DFT results

Compound  Space group  Method  Result
rubidium manganese scandium sulfide (RbMnScS3)  Cmcm  r²SCAN  average partial charge on rubidium by Bader partitioning 0.84 e; average partial charge on manganese by Bader partitioning 1.12 e; average partial charge on scandium by Bader partitioning 1.87 e; average partial charge on sulfur by Bader partitioning -1.28 e
Nb-Fe compound NbFe5  F-43m  r²SCAN  elastic tensor component C11 283 GPa; elastic tensor component C12 115 GPa; elastic tensor component C44 111 GPa
scandium nickel antimonide (ScNi9Sb2)  P4/mmm  r²SCAN  colour parameter L* 81; colour parameter a* 0.00; CIELAB b* 10; CIE 1976 a,b chroma 10
ZrNbO4  I41md  r²SCAN  real part of the dielectric constant at a wavelength of 633 nm 2.4; imaginary permittivity ε″ at 633 nm 1.6
cadmium tin bromide (CdSn5Br12)  C2/m  r2SCAN+rVV10  calculated band gap Eg 2.40 eV
Li2BiNpSe4  P2/m  r²SCAN  electron effective mass me* along the b direction 0.20 m0; electron effective mass at 3° from the c axis 0.41 m0; me* at 3° from the (100) plane normal 1.3 m0
barium lanthanum sulfide (BaLa4S5)  C2/m  r2SCAN+rVV10  density of states at the Fermi level 0.49 per eV per atom
Y-Co-Al compound Y2CoAl  P4/mmm  r²SCAN  volume per atom 21.8 Å3/atom